Ba4PbP (space group P4/mmm)
functional: PBEsol
enthalpy of formation: -0.67 eV per atom

Mg2GeSiN4 (space group I-4)
functional: WC
remark: doubtful
hole effective mass (harmonic mean over directions): 1.425 m_e

TaSeS (space group P3m1), (3,3) superlattice
functional: rev-vdW-DF2
V/N: 20.9 Å3/atom

Co2Cu3Pd3 (space group Pmmm), (1,1) superlattice
functional: EAM (force field)
remark: doubtful: it relaxed to a cell whose proportions differ from the given one's by over 8%
bulk modulus B: 148 GPa

Ti4ZnGaN2 (space group P-6m2), (1,1) superlattice
functional: r2SCAN
D_calc: 5.672 g cm⁻³
average nearest-neighbor distance: 2.252 Å
unit cell dimension a: 3.004 Å
c-axis length: 13.29 Å
average distance d_avg from Zn to the 12 nearest atoms: 2.899 Å
average distance d_avg from Ga to the 12 nearest atoms: 2.887 Å

Ta2V2GeSi (space group P4mm)
functional: LAK
remark: doubtful: it includes the strain energy of another functional's geometry
enthalpy of formation: -0.50 eV per atom

ZrWSe4 (space group R3m), (1,1) superlattice
functional: rVV10
bulk modulus B: 44 GPa

TiVB2 (space group P2_1/c), (2,2) superlattice
functional: r2SCAN
D_calc: 5.109 g cm⁻³
average nearest-neighbor distance: 2.020 Å
unit cell dimension a: 5.976 Å
b-axis lattice constant: 4.447 Å
c-axis length: 5.892 Å
angle β between the conventional lattice vectors a and c: 90.00 °

HfZrC2 (space group P63/mmc)
functional: LAK
density of states N(E) averaged over approximately E_F ± 0.4 eV: 0.159 states/eV per atom

CdHgSeS (space group R-3m), (2,2) superlattice
functional: r2SCAN
V/N: 22.0 Å3/atom

PdAgAuSe (space group C2/m), (2,2) superlattice
functional: PBEsol
enthalpy of formation: -0.04 eV per atom

Cd2SiGeN4 (space group I-4), (1,1) superlattice
functional: PBEsol+D3(BJ)
calculated band gap E_g: 1.31 eV

Rh6FeIr (space group P-6m2), 1 + 1 superlattice
functional: PBEsol+DMFT
largest persistent d-electron local moment in the paramagnet: 2.694 Bohr magnetons
largest equal-time local magnetic moment of any d shell: 2.906 Bohr magnetons

UAsS (space group P4/nmm)
functional: PBEsol
enthalpy of formation: -1.13 eV per atom

PbSeS (space group P2/m), (1,1) superlattice
functional: QSGW
photon energy at which the absorption coefficient reaches 10 μm⁻¹: 1.711 eV
spectral reflectance at 589 nm: 27.77 %
refractive index n (λ = 589 nm): 2.992
optical constant k at λ = 589 nm: 0.796
refractive index n (λ = 193 nm): 1.571
optical constant k at λ = 193 nm: 1.919

Ta3Nb3Zn2 (space group R-3), 2 + 2 superlattice
functional: r2SCAN
V/N: 17.1 Å3/atom

Mg2SnGeO6 (space group C2/m), (1,1) superlattice
functional: G0W0+BSE
spectral reflectance at 589 nm: 10.55 %
refractive index n (λ = 589 nm): 1.962

EuAuAs (space group P6_3/mmc)
functional: r2SCAN
density of states N(E) averaged over approximately E_F ± 0.4 eV: 1.639 states/eV per atom
electron spin polarization in an energy window around E_F: 96.21 %
maximum atom-resolved spin moment: 6.520 Bohr magnetons

Sr4CaCdN2Bi2 (space group P4/mmm), (1,1) superlattice
functional: PET-MAD-S 1.6 (machine-learned potential)
elastic stiffness coefficient c44: 42.80 GPa
Poisson's ratio from the Hill-averaged bulk and shear moduli: 0.196
polycrystalline longitudinal elastic wave velocity v_l: 4.076 km s⁻¹
transverse elastic wave velocity in the polycrystal: 2.506 km s⁻¹
Debye temperature derived from elastic moduli: 277.1 K

YGe2 (space group I4_1/amd)
functional: r2SCAN+SOC
calculated band gap E_g: 0.00 eV
expt.: band gap 0 eV (Cc (tetragonal), a metal, no gap)

Er2SbSe (space group R-3m)
functional: PBEsol
enthalpy of formation: -1.54 eV per atom

In2Ga2PN2Sb (space group C2), 1 + 1 superlattice
functional: r2SCAN
average distance d_avg from In to the 2 nearest atoms: 2.237 Å
average distance d_avg from Ga to the 2 nearest atoms: 1.992 Å

V2Ru3Ir3 (space group R-3m), 1 + 1 superlattice
functional: PBEsol
Debye temperature derived from elastic moduli: 487.8 K

MgHfNbC (space group P2/c), (2,2) superlattice
functional: HSE06
V/N: 17.0 Å3/atom

Y4CdPdAg2 (space group P4/mmm), (1,1) superlattice
functional: SCAN
density of states N(E) averaged over approximately E_F ± 0.4 eV: 0.621 states/eV per atom

GeScBiS2Te2 (space group Pmm2), (2,2) superlattice
functional: r2SCAN
enthalpy of formation: -0.65 eV per atom

LaAsTe (space group Pnma)
functional: AM05
remark: doubtful: it includes the strain energy of another functional's geometry
enthalpy of formation: -1.26 eV per atom

FeRuP2 (space group Imm2)
functional: r2SCAN
enthalpy of formation: -0.21 eV per atom

La2PdPtGa2N2 (space group P-4m2), (1,1) superlattice
functional: r2SCAN
calculated band gap E_g: 0.00 eV

Au2NiGa (space group I4/mmm)
functional: SevenNet-l3i5 (machine-learned potential)
remark: doubtful: it relaxed to a cell whose proportions differ from the given one's by over 8%
V/N: 15.8 Å3/atom

Be8CoIrAl2 (space group P-4m2), (1,1) superlattice
functional: r2SCAN
hole effective mass (harmonic mean over directions): 0.299 m_e
median of the optical transition energies: 2.975 eV

CoNiCu2 (space group Imm2)
functional: PBEsol
enthalpy of formation: 0.11 eV per atom